Formula  Case  Theory  Electron affinity [eV]
(112̄0) CuPt-ordered GaInP₂ surface  8.1 Å film  DFT (PBE)  3.90